1. SiO₂(101) (α-cristobalite, 4.9 single silanols/nm²), band of the O-H stretch of weakly hydrogen-bonded OH bonded to Si (one mode per cell) at the reacting site before the step O-MoOCl3* + H2S → O-MoOCl2(SH)* + HCl (earlier: MoOCl4 binds at O-H and loses Cl as HCl), in-plane cell area of 1.6 nm²: rev-vdW-DF2 (remark: such values missed their lab check in r2SCAN+rVV10) wave number (harmonic) 3670 cm^-1